First-principles data

r2SCAN+U+rVV10 gives NaMn2O3(OH) in Pc an enthalpy of formation of -1.85 eV/atom. PBE0 gives PbCaF4 in I41/amd, no. 141 an enthalpy of formation of -3.24 eV/atom. DFT (PBEsol) gives Li2AgAuS2 in C2/c an enthalpy of formation of -0.71 eV/atom. DFT (PBE) predicts that NiFeSi2 in R3, no. 146 has an enthalpy of formation of -0.53 eV/atom.